Compound & System & Functional & Internuclear distance of the scissile Si–H bond to the leaving group [Å] & Unsigned wavenumber of the imaginary mode [cm⁻¹] \\
\hline
second transition state in the aqueous cleavage of the Si-H bond of Si(SiH3)2F-H (a cluster model of silicon) by acid hydrolysis with H3O⁺ & 3 further explicit waters, etchant at 1 mol/L, associative path; at this point: Si-H breaks and 2 H transfers & B3LYP-D4/C-PCM & 1.734 & 836 \\
second transition state in the aqueous oxidation of the Si-H bond of Si(SiH3)(OH)2-H (a cluster model of silicon) by peracetic acid & 3 further explicit waters, etchant at 1 mol/L, multistep oxidation; at this point: H-O forms, Si-H breaks and O-O breaks & B3LYP-D4/C-PCM & 1.555 & 530 \\